Q: What does DFT (r2SCAN) give for Ta at the Σ5 (310)[001] symmetric tilt grain boundary in fcc Ir (substituting for Ir 1.8 Å from the boundary plane, one solute atom per 0.94 nm²) (remark: this method missed its lab check)?
A: The ΔE_seg (bulk Ir substitutional reference, negative = exothermic segregation) is 0.23 eV.

Q: What does DFT (PBEsol) give for Pca2₁ HfO2 with 6.25% Sr on cation sites, compensated by vacancies on 3.12% of O sites ((001) thin film, -2% epitaxial strain, one Hf30Sr2O62 SQS supercell, lowest unconstrained path found for ferroelectric switching of 32 f.u.) (remark: not checked against measurements; the path passes a structure below both polar states)?
A: The activation barrier for ferroelectric switching is 13.5 meV per formula unit.

Task: estimate the RPBE result for diffusion of Mn along the Σ9 (114)[1-10] symmetric tilt grain boundary of fcc Cu (remark: the same calculation in r2SCAN missed its lab check; may depend on the cell's width).
Answer: change in diffusion activation energy from bulk to boundary (direction of lowest activation energy) -0.27 eV and minimum Qgb plus segregation energy, relative to lattice diffusion -0.45 eV

Q: What does DFT (r2SCAN) give for interstitial H at the (011) twin boundary in monoclinic HfO2 (most stable interstitial site, charge -1, one solute atom per 1.13 nm²) (remark: not checked against measurements; no finite-size charge correction; the two grains differ in potential)?
A: The ΔE_seg (bulk interstitial reference in HfO2, negative = segregation favored) is -0.80 eV.

Q: What does optB86b-vdW on r²SCAN geometries give for the point defect Rh_N in MoN (space group Pnma) (chemical-potential range limited by precipitation of the pure elements or by vacancies forming spontaneously, without other compounds as competing phases) (remark: not checked against measurements; the perfect host can distort, which makes this less sure)?
A: The dissolution energy of Rh from bulk Rh (Mo-rich) is 4.66 eV and the dissolution energy of Rh from bulk Rh (N-rich) is 5.74 eV.

Q: What does r²SCAN+rVV10 give for the reaction GeH4(g) → GeH3* + H* (dissociative adsorption; GeH3 goes to the N atom and H to the In atom) at two top atoms that face each other across a trough (bare In and bare N) on bare InN(10-10) surface (surface cell area 1.61 nm²)?
A: The interatomic distance of the newly created Ge-N bond in the reaction product is 1.88 Å and the interatomic distance of the newly created H-In bond in the reaction product is 1.75 Å.

Task: estimate the RPBE//rev-vdW-DF2 result for the splitting of Ni(C2H5)Cl* into NiCl* and C2H5* on the NiAl(100) surface with aluminum as the outermost layer.
Answer: ETS − EIS, with the adsorbed reactant as initial state 0.47 eV

Q: What does PBE0-D3(BJ)//ωB97X-D3(BJ) give for the gas-phase reaction of RhCl3 with GeH4 giving the oxidative-addition product RhH(GeH3)Cl3 (remark: the same calculation in ωB97M-V missed its lab check on activation energies; a ground state's spin is unsure; part of the path wasn't followed, so the barrier may be higher)?
A: The enthalpy of activation at 298 K measured from the separated reactants along the singlet path is -44.4 kJ/mol.